1. wurtzite AlN (space group P63mc), Si on Al's site next to Ti on Al's site, charge 0, spin 1, about C1 symmetry, nucleus: Al with 4 N at 1.83 to 1.91 Å, 3.14 Å from the atom with the most spin: DFT-HSE06 (remark: the isotropic part lacks core polarization) a_iso(²⁷Al) 7.14 MHz, ²⁷Al anisotropic hyperfine constant b (A∥ = a + 2b) 0.65 MHz
2. α-Al2O3, Hf_Al-H_i, charge -1, spin 1/2, about C1 symmetry, nucleus: Al with 6 O at 1.83 to 1.98 Å, 3.66 Å from the atom with the most spin: DFT-HSE06 (remark: the isotropic part lacks core polarization) a_iso(²⁷Al) 20.6 MHz, ²⁷Al anisotropic hyperfine constant b (A∥ = a + 2b) 0.84 MHz